Computed values

Ca2Ti2As2OCl2 (I4/mmm) was studied in HSE06, where its net spin moment equals 0.21 μB/atom. rhombohedral TiWRuCo3 (R3m, rhombohedral) was studied in mBEEF, where its net spin moment equals 0.80 μB/atom. Within r2SCAN+rVV10, rhombohedral SrCaLa2CoTe2O12 (R3, rhombohedral) is found to have a net spin moment of 0.16 μB/atom. Within mBEEF, Ti6MoCo5 (Immm) is found to have a net spin moment of 0.27 μB/atom. Within r²SCAN, Gadox (Gd2O2S) (biaxial ε_∥ = +0.75%, (11-20) plane) is found to have a net spin moment of 2.80 μB/atom. Within HSE06, orthorhombic Mn2SeTe (Pmmn, orthorhombic) (biaxial ε_∥ = +1%, (001) plane) (remark: not the ground state) is found to have a net spin moment of 2.50 μB/atom. ScRhNiSn (I-4m2) (on the lattice of ScRhPtSn) was studied in LDA (VWN), where its net spin moment equals 0.00 μB/atom. Within WC, NbCo6Ag5 (Cmmm) is found to have a net spin moment of 0.60 μB/atom.